Simulation summary

With MACE-MPA-0 (machine-learned potential), we obtain for Ru substituting for Ta (7-fold site) in Ta3B4 in Immm (1 in 15) a substitution energy of 1.12 eV. Calculations on Cl replacing Te in Th3P4-type La3Te4 (1 in 16) with OFR2 (remark: doubtful: it includes the strain energy of another functional's geometry) yield a substitution energy of -0.42 eV. Calculations on K replacing Ba in BaCaCdAs2 in Cmc2_1 (1 in 6) with DFT (r2SCAN) yield a substitution energy of 2.08 eV. With hybrid DFT (HSE06), we obtain for Cu replacing Ni in Li2NiO6I in R3 (1 in 4) (remark: doubtful: it includes the strain energy of another functional's geometry) a substitution energy of 0.48 eV. Calculations on Bi substituting for Hf in HfTe5 in Cmcm (1 in 6) with r2SCAN+rVV10 (remark: doubtful) yield a substitution energy of 3.51 eV. Calculations on Ga replacing Zn in AuCu2Zn in Pmm2 (1 in 8) with DFT (PBEsol) yield a substitution energy of 0.02 eV. Calculations on Hf replacing Sc in Sc2NbSi2 in P4/mbm (1 in 12) with DFT-LDA (remark: doubtful: it includes the strain energy of another functional's geometry) yield a substitution energy of -0.34 eV. With DFT (PBEsol), we obtain for Zn replacing Al (next to 2 P and 2 Sb) in Ga6Al2P7Sb in P1 (1 in 4) (remark: doubtful) a substitution energy of 0.42 eV. With PET-OMat-S (machine-learned potential), we obtain for La replacing Sr (site 2 of 2) in Sr3ScTi2O9 in P-3m1 (1 in 6) a substitution energy of -3.32 eV. Calculations on Bi substituting for Ge in Cu7Ge in Fm-3m (1 in 4) with hybrid DFT (HSE06) (remark: doubtful: it includes the strain energy of another functional's geometry) yield a substitution energy of 1.09 eV. Calculations on Ta substituting for Cu in L12 AuCu3 in Pm-3m (1 in 24) with hybrid DFT (HSE06) yield a substitution energy of 1.36 eV. With DFT (PBEsol), we obtain for Lu replacing Nb in Nb3Se4 in P6_3/m (1 in 12) a substitution energy of -1.25 eV. Calculations on Pb replacing Pd in TaPd in P4/nmm (1 in 16) with SevenNet-l3i5 (machine-learned potential) yield a substitution energy of 2.40 eV. Calculations on Bi substituting for Ge in Ti3Ge in I4/mmm (1 in 9) with SevenNet-0 (machine-learned potential) yield a substitution energy of 1.17 eV. With r2SCAN+rVV10, we obtain for Sb replacing Ta (site 1 of 2) in SrTa4O11 in P6_322 (1 in 8) a substitution energy of 5.43 eV. With DFT (r2SCAN), we obtain for Se replacing O (next to 4 La) in La2Zr2O7 pyrochlore (1 in 28) a substitution energy of 6.90 eV.